We ran r2SCAN meta-GGA on tetragonal SrCaSn<sub>2</sub>O<sub>6</sub> [P4/mmm] and found that its density is 5.814 g/cm³, its mean distance to the nearest neighbour is 2.181 Å, its lattice constant a is 4.038 Å, its lattice constant c is 8.075 Å and its mean distance from the Sn site to its 6 nearest neighbours is 2.019 Å.